Calculated properties

Formula & Space group & Theory & Calculated bandgap energy [eV] \\
\hline
TiNb$_2$SbTe$_6$ & No. 42 & HSE06 hybrid DFT & 0.86 \\